Computed values

gas-phase reaction GaMe2Cl + NH3 → GaMeCl(NH2) + CH4 by transition-state theory on ωB97M-V//PBE0-D3(BJ) (remark: not checked against measurements; the barrier from the reactants' complex may be much higher) => log10(k_obs/s⁻¹) under pseudo-first-order conditions, 100 Pa co-reactant, 200 °C -7.0, log10(k_obs/s⁻¹) under pseudo-first-order conditions, 100 Pa co-reactant, 300 °C -5.3, log10(k_obs/s⁻¹) under pseudo-first-order conditions, 100 Pa co-reactant, 400 °C -4.0
gas-phase reaction Sn(OMe)4 + H2O → Sn(OH)(OMe)3 + MeOH by transition-state theory on ωB97M-V//PBE0-D3(BJ) (remark: not checked against measurements; the saddle lies below the separated products; the reactants first form a complex; the barrier from the reactants' complex may be much higher) => log10(k_obs/s⁻¹) under pseudo-first-order conditions, 100 Pa co-reactant, 200 °C 3.4, log10(k_obs/s⁻¹) under pseudo-first-order conditions, 100 Pa co-reactant, 300 °C 3.2, log10(k_obs/s⁻¹) under pseudo-first-order conditions, 100 Pa co-reactant, 400 °C 3.1
gas-phase reaction Nb(OMe)5 + H2O → Nb(OH)(OMe)4 + MeOH by transition-state theory on r²SCAN-D4//PBE0-D3(BJ) (remark: not checked against measurements; the saddle lies below the separated products; the reactants first form a complex; the barrier from the reactants' complex may be much higher) => log10(k_obs/s⁻¹) under pseudo-first-order conditions, 100 Pa co-reactant, 200 °C 4.4, log10(k_obs/s⁻¹) under pseudo-first-order conditions, 100 Pa co-reactant, 300 °C 3.9, log10(k_obs/s⁻¹) under pseudo-first-order conditions, 100 Pa co-reactant, 400 °C 3.6
gas-phase reaction La(NMe2)3 + NH3 → La(NH2)(NMe2)2 + HNMe2 by transition-state theory on r²SCAN-D4//PBE0-D3(BJ) (remark: not checked against measurements; the saddle lies below the separated products; the reactants first form a complex; the barrier from the reactants' complex may be much higher; at the collision or kT/h limit) => log10(k_obs/s⁻¹) under pseudo-first-order conditions, 100 Pa co-reactant, 200 °C 7.0
the gas-phase reaction PCl3 + H2O → PCl2(OH) + HCl by transition-state theory on r²SCAN-D4//PBE0-D3(BJ) (remark: not checked against measurements; the barrier from the reactants' complex may be much higher) => log10(k_obs/s⁻¹) under pseudo-first-order conditions, 100 Pa co-reactant, 200 °C -14.5, log10(k_obs/s⁻¹) under pseudo-first-order conditions, 100 Pa co-reactant, 300 °C -11.5, log10(k_obs/s⁻¹) under pseudo-first-order conditions, 100 Pa co-reactant, 400 °C -9.4
gas-phase reaction GaH3 + NH3 → GaH2(NH2) + H2 by transition-state theory on CCSD(T)//PBE0-D3(BJ) (remark: not checked against measurements; the barrier from the reactants' complex may be much higher) => log10(k_obs/s⁻¹) under pseudo-first-order conditions, 100 Pa co-reactant, 200 °C -4.0, log10(k_obs/s⁻¹) under pseudo-first-order conditions, 100 Pa co-reactant, 300 °C -2.7, log10(k_obs/s⁻¹) under pseudo-first-order conditions, 100 Pa co-reactant, 400 °C -1.8
the gas-phase reaction Ir(C5Me5)(chd) + H2 → IrH(chd) + C5Me5H, chd: 1,3-cyclohexadiene by transition-state theory on r²SCAN-D4//PBE0-D3(BJ) (remark: not checked against measurements; the saddle lies below the separated products; oxidative addition wasn't searched) => log10(k_obs/s⁻¹) under pseudo-first-order conditions, 100 Pa co-reactant, 200 °C -15.9, log10(k_obs/s⁻¹) under pseudo-first-order conditions, 100 Pa co-reactant, 300 °C -11.2, log10(k_obs/s⁻¹) under pseudo-first-order conditions, 100 Pa co-reactant, 400 °C -8.0
the gas-phase reaction Sb(OMe)3 + NH3 → Sb(NH2)(OMe)2 + MeOH by transition-state theory on PBE0-D3(BJ) (remark: not checked against measurements; the barrier from the reactants' complex may be much higher) => log10(k_obs/s⁻¹) under pseudo-first-order conditions, 100 Pa co-reactant, 200 °C -2.7, log10(k_obs/s⁻¹) under pseudo-first-order conditions, 100 Pa co-reactant, 300 °C -1.9, log10(k_obs/s⁻¹) under pseudo-first-order conditions, 100 Pa co-reactant, 400 °C -1.3
gas-phase reaction Si(NEtMe)4 + H2O → Si(NEtMe)3(OH) + HNEtMe by transition-state theory on PBE0-D3(BJ) (remark: not checked against measurements; the barrier from the reactants' complex may be much higher) => log10(k_obs/s⁻¹) under pseudo-first-order conditions, 100 Pa co-reactant, 200 °C -10.5, log10(k_obs/s⁻¹) under pseudo-first-order conditions, 100 Pa co-reactant, 300 °C -8.4, log10(k_obs/s⁻¹) under pseudo-first-order conditions, 100 Pa co-reactant, 400 °C -6.9
gas-phase reaction TaI5 + HF → TaFI4 + HI by transition-state theory on ωB97M(2)//PBE0-D3(BJ) (remark: not checked against measurements; the barrier from the reactants' complex may be much higher) => log10(k_obs/s⁻¹) under pseudo-first-order conditions, 100 Pa co-reactant, 200 °C 1.3, log10(k_obs/s⁻¹) under pseudo-first-order conditions, 100 Pa co-reactant, 300 °C 1.6, log10(k_obs/s⁻¹) under pseudo-first-order conditions, 100 Pa co-reactant, 400 °C 1.8
the gas-phase reaction WOBr4 + NH3 → WOBr3(NH2) + HBr by transition-state theory on ωB97M-V (remark: not checked against measurements; the program warned about an electronic state; the barrier from the reactants' complex may be much higher) => log10(k_obs/s⁻¹) under pseudo-first-order conditions, 100 Pa co-reactant, 200 °C -4.5, log10(k_obs/s⁻¹) under pseudo-first-order conditions, 100 Pa co-reactant, 300 °C -3.3, log10(k_obs/s⁻¹) under pseudo-first-order conditions, 100 Pa co-reactant, 400 °C -2.4
the gas-phase reaction Zn(iPr)2 + HF → Zn(iPr)F + C3H8 by transition-state theory on r²SCAN-D4//PBE0-D3(BJ) (remark: not checked against measurements; the barrier from the reactants' complex may be much higher) => log10(k_obs/s⁻¹) under pseudo-first-order conditions, 100 Pa co-reactant, 200 °C 1.2, log10(k_obs/s⁻¹) under pseudo-first-order conditions, 100 Pa co-reactant, 300 °C 1.5, log10(k_obs/s⁻¹) under pseudo-first-order conditions, 100 Pa co-reactant, 400 °C 1.7
gas-phase reaction Sc(MeCp)3 + H2O → Sc(MeCp)2(OH) + MeCpH by transition-state theory on PBE0-D3(BJ) (remark: not checked against measurements; the reactants first form a complex; the barrier from the reactants' complex may be much higher) => log10(k_obs/s⁻¹) under pseudo-first-order conditions, 100 Pa co-reactant, 200 °C 5.2, log10(k_obs/s⁻¹) under pseudo-first-order conditions, 100 Pa co-reactant, 300 °C 4.7, log10(k_obs/s⁻¹) under pseudo-first-order conditions, 100 Pa co-reactant, 400 °C 4.4
gas-phase reaction PI3 + NH3 → PI2(NH2) + HI by transition-state theory on ωB97M(2)//PBE0-D3(BJ) (remark: not checked against measurements; the barrier from the reactants' complex may be much higher) => log10(k_obs/s⁻¹) under pseudo-first-order conditions, 100 Pa co-reactant, 200 °C -1.0, log10(k_obs/s⁻¹) under pseudo-first-order conditions, 100 Pa co-reactant, 300 °C -0.3, log10(k_obs/s⁻¹) under pseudo-first-order conditions, 100 Pa co-reactant, 400 °C 0.2
the gas-phase reaction WEt6 + H2O → WEt5(OH) + C2H6 by transition-state theory on r²SCAN-D4//PBE0-D3(BJ) (remark: not checked against measurements; the barrier from the reactants' complex may be much higher) => log10(k_obs/s⁻¹) under pseudo-first-order conditions, 100 Pa co-reactant, 200 °C -2.5, log10(k_obs/s⁻¹) under pseudo-first-order conditions, 100 Pa co-reactant, 300 °C -1.7, log10(k_obs/s⁻¹) under pseudo-first-order conditions, 100 Pa co-reactant, 400 °C -1.1
gas-phase reaction Y(MeCp)3 + HF → Y(MeCp)2F + MeCpH by transition-state theory on ωB97M-V (remark: not checked against measurements; the reactants first form a complex; the barrier from the reactants' complex may be much higher) => log10(k_obs/s⁻¹) under pseudo-first-order conditions, 100 Pa co-reactant, 200 °C 6.8, log10(k_obs/s⁻¹) under pseudo-first-order conditions, 100 Pa co-reactant, 300 °C 6.2, log10(k_obs/s⁻¹) under pseudo-first-order conditions, 100 Pa co-reactant, 400 °C 5.8
gas-phase reaction SiH2Cl2 + NH3 → SiH2Cl(NH2) + HCl by transition-state theory on CCSD(T)//PBE0-D3(BJ) (remark: not checked against measurements; the barrier from the reactants' complex may be much higher) => log10(k_obs/s⁻¹) under pseudo-first-order conditions, 100 Pa co-reactant, 200 °C -2.7, log10(k_obs/s⁻¹) under pseudo-first-order conditions, 100 Pa co-reactant, 300 °C -1.8, log10(k_obs/s⁻¹) under pseudo-first-order conditions, 100 Pa co-reactant, 400 °C -1.1
gas-phase reaction WO2Cl2 + H2 → WO2HCl + HCl by transition-state theory on PBE0-D3(BJ) (remark: not checked against measurements) => log10(k_obs/s⁻¹) under pseudo-first-order conditions, 100 Pa co-reactant, 200 °C -11.0, log10(k_obs/s⁻¹) under pseudo-first-order conditions, 100 Pa co-reactant, 300 °C -8.4, log10(k_obs/s⁻¹) under pseudo-first-order conditions, 100 Pa co-reactant, 400 °C -6.5
gas-phase reaction PtMe2(cod) + H2O → PtMe(OH)(cod) + CH4, cod: 1,5-cyclooctadiene by transition-state theory on CCSD(T)//PBE0-D3(BJ) (remark: not checked against measurements; the barrier from the reactants' complex may be much higher) => log10(k_obs/s⁻¹) under pseudo-first-order conditions, 100 Pa co-reactant, 200 °C -13.0, log10(k_obs/s⁻¹) under pseudo-first-order conditions, 100 Pa co-reactant, 300 °C -10.4, log10(k_obs/s⁻¹) under pseudo-first-order conditions, 100 Pa co-reactant, 400 °C -8.5
gas-phase reaction La(Me-amd)3 + H2O → La(OH)(Me-amd)2 + HMe-amd, Me-amd: N,N'-dimethylacetamidinato by transition-state theory on PBE0-D3(BJ) (remark: not checked against measurements; the saddle lies below the separated products; the reactants first form a complex; the barrier from the reactants' complex may be much higher; at the collision or kT/h limit) => log10(k_obs/s⁻¹) under pseudo-first-order conditions, 100 Pa co-reactant, 200 °C 7.0
gas-phase reaction VOCl3 + HF → VOFCl2 + HCl by transition-state theory on CCSD(T)//PBE0-D3(BJ) (remark: not checked against measurements; the barrier from the reactants' complex may be much higher) => log10(k_obs/s⁻¹) under pseudo-first-order conditions, 100 Pa co-reactant, 200 °C -2.8, log10(k_obs/s⁻¹) under pseudo-first-order conditions, 100 Pa co-reactant, 300 °C -1.8, log10(k_obs/s⁻¹) under pseudo-first-order conditions, 100 Pa co-reactant, 400 °C -1.0
gas-phase reaction SiHMe(OEt)2 + H2O → SiHMe(OH)(OEt) + EtOH by transition-state theory on CCSD(T)//PBE0-D3(BJ) (remark: not checked against measurements; the barrier from the reactants' complex may be much higher) => log10(k_obs/s⁻¹) under pseudo-first-order conditions, 100 Pa co-reactant, 200 °C -9.3, log10(k_obs/s⁻¹) under pseudo-first-order conditions, 100 Pa co-reactant, 300 °C -7.4, log10(k_obs/s⁻¹) under pseudo-first-order conditions, 100 Pa co-reactant, 400 °C -6.1
gas-phase reaction AsH3 + NH3 → AsH2(NH2) + H2 by transition-state theory on CCSD(T)//PBE0-D3(BJ) (remark: not checked against measurements; the barrier from the reactants' complex may be much higher) => log10(k_obs/s⁻¹) under pseudo-first-order conditions, 100 Pa co-reactant, 200 °C -25.0, log10(k_obs/s⁻¹) under pseudo-first-order conditions, 100 Pa co-reactant, 300 °C -20.0, log10(k_obs/s⁻¹) under pseudo-first-order conditions, 100 Pa co-reactant, 400 °C -16.5
gas-phase reaction AlEt2Cl + HF → AlEt2F + HCl by transition-state theory on ωB97M(2)//PBE0-D3(BJ) (remark: not checked against measurements; the saddle lies below the separated products; the reactants first form a complex; the barrier from the reactants' complex may be much higher) => log10(k_obs/s⁻¹) under pseudo-first-order conditions, 100 Pa co-reactant, 200 °C 5.9, log10(k_obs/s⁻¹) under pseudo-first-order conditions, 100 Pa co-reactant, 300 °C 5.3, log10(k_obs/s⁻¹) under pseudo-first-order conditions, 100 Pa co-reactant, 400 °C 4.9